Calculated properties

tetragonal lanthanum scandium rhodium silicide LaScRhSi2 (I-4m2) by HISS => calculated band gap 0.00 eV
monoclinic niobium vanadium carbide Nb2VC2 (C2/m) by v2-sregTM => calculated band gap 0.00 eV
Ta7NbC8 (P2/m) by AM05 => electronic density of states near the Fermi level (within about 0.4 eV) 0.316 states/eV per atom
monoclinic ordered Hg0.2Zn0.8S0.2Te0.5Se0.3 (C2) by optPBE-vdW => formation energy per atom -0.50 eV atom⁻¹
V2Al3 (C2/m), neutral Al vacancy (12-fold site), 30-atom cell, V-rich by DFT-r2SCAN => formation enthalpy 2.05 eV
Ga7PSb6 (P1), neutral Ga vacancy (site 6 of 7), 28-atom cell by DFT-r2SCAN => calculated HOMO-LUMO gap 0.000 eV
half-Heusler IrZrAs, (110)-oriented surface, 17.2 Å thick layer by DFT-PBEsol => WF 3.89 eV
rhombohedral hafnium arsenide HfAs (R3m), zirconium at the hafnium position (site 2 of 2), 1 out of 14 by DFT-HSE06 => electronic density of states near the Fermi level (within about 0.4 eV) 0.194 states/eV per atom
cubic intermetallic MgNi2 (Fd-3m), cobalt at the nickel position, 1 out of 16 by HSEsol (remark: doubtful) => total spin magnetic moment of the cell 9.743 Bohr magnetons
triclinic ordered BeGe0.5Si0.5AsP (P1) by DFT-HSE06 => calculated band gap 1.38 eV
MnCo2Sn (Fm-3m), Ag substituting for Mn, 25% Ag by PBEsol+DMFT => largest persistent d-electron local moment in the paramagnet 3.513 Bohr magnetons, largest unscreened (instantaneous) d-shell local moment 3.670 Bohr magnetons
cubic hafnium germanide HfGe (Fm-3m), neutral oxygen interstitial, simulation box of 32 atoms by DFT-r2SCAN => electronic density of states near the Fermi level (within about 0.4 eV) 0.226 states/eV per atom
monoclinic intermetallic Y2Cu3AlGa (Cm) by PET-MAD-S 1.6 (machine-learned potential) => Voigt–Reuss–Hill shear modulus 35.39 GPa, E_Hill 91.92 GPa, maximum phonon frequency at Γ (simulation cell) 302.5 cm-1, excess enthalpy over a mechanical mixture of C2/m Y2Cu3Ga2 and C2/m Y2Cu3Al2 3.310 meV atom⁻¹, ν_H 0.299, polycrystalline P-wave velocity 4.484 km/s
hexagonal barium chromium sulfide BaCrS3 (P63/mmc) by DFT-HSE06 (remark: doubtful: it includes the strain energy of another functional's geometry) => formation energy per atom -1.29 eV atom⁻¹
monoclinic Sn3Pb3Te5Se (C2/m) by MACE-MPA-0 (machine-learned potential) => formation energy per atom -0.39 eV atom⁻¹
orthorhombic intermetallic MgHf2In3 (Cmmm) by DFT-HSE06 (remark: doubtful: it includes the strain energy of another functional's geometry) => formation energy per atom -0.24 eV atom⁻¹
monoclinic InCs2Br3Cl2 (Cm) by DFT-r2SCAN => formation energy per atom -1.76 eV atom⁻¹
tetragonal PbCs2Cl2Br2 (I4/mmm), (100)-oriented surface, 8.4 Å thick layer by r2SCAN+SOC => electron affinity 3.06 eV
BaSr2CaSb2O (I4mm) by DFT-r2SCAN => lattice parameter along the a axis 4.987 Å, lattice parameter c 17.69 Å, theoretical density 4.622 g/cm3, mean NN distance 2.832 Å, minimum distance between any two atoms 2.325 Å
monoclinic V3Ti5C2N2 (Cm) by DFT-HSE06 => calculated band gap 0.00 eV
monoclinic ruthenium cobalt silicide RuCoSi2 (P21), (100)-oriented surface, 9.1 Å thick layer by DFT-PBEsol => surface energy γ 2.69 J m⁻²
orthorhombic plutonium osmium boride PuOsB4 (Cmmm), neutral boron self-interstitial, vs. pure elements, 24 atoms/cell by DFT (LDA) (remark: not the ground state; doubtful: it includes the strain energy of another functional's geometry) => formation enthalpy 3.40 eV
trigonal ordered Hf0.5Zr0.5As0.5P0.5 (P-3m1), (11-20)-oriented surface, 9.2 Å thick layer by DFT-HSE06 => WF 3.88 eV
monoclinic yttrium scandium aluminum nitride YSc4AlN6 (Pm), neutral nitrogen vacancy (next to 6 Sc), vs. pure elements, 24 atoms/cell by AM05 (remark: doubtful: it includes the strain energy of another functional's geometry) => formation enthalpy 4.05 eV
hexagonal intermetallic IrCo2 (P-6m2) by DFT-r2SCAN (remark: not the ground state; doubtful) => bulk elastic modulus 261 GPa
orthorhombic intermetallic SrMg4Ga2 (Cmmm) by DFT (LDA) => electronic density of states near the Fermi level (within about 0.2 eV) 0.426 states/eV per atom
tetragonal intermetallic TaNb2Al (P4/mmm) by DFT-r2SCAN => lattice parameter along the a axis 3.396 Å, lattice parameter c 6.043 Å, theoretical density 9.383 g/cm3, mean NN distance 2.827 Å, minimum distance between any two atoms 2.817 Å
B2 ThSe, (110)-oriented surface, 5.1 Å thick layer by DFT-PBEsol => WF 2.71 eV
Cu4ZnCdO8 (F-43m) by DFT (LDA) (remark: doubtful: it includes the strain energy of another functional's geometry) => excess enthalpy over a mechanical mixture of Fd-3m Cu2ZnO4 and Fd-3m Cu2CdO4 9.394 meV atom⁻¹
monoclinic barium gold silver phosphide Ba8Au2AgP (P2/m), neutral nitrogen interstitial, simulation box of 24 atoms by DFT-PBEsol => electronic density of states near the Fermi level (within about 0.4 eV) 0.764 states/eV per atom
Sc3AgIn2 (P-3m1), Zn substituting for Ag, 1 in 6 by r2SCAN+SOC (remark: doubtful: it includes the strain energy of another functional's geometry) => energy of substitution -0.11 eV
Fe2CoNi (Pmmm), (110) surface, 8.1 Å film by DFT-PBEsol => mean NN distance 2.435 Å, height difference between the highest and lowest nuclei in the film 6.051 Å, minimum distance between any two atoms 2.424 Å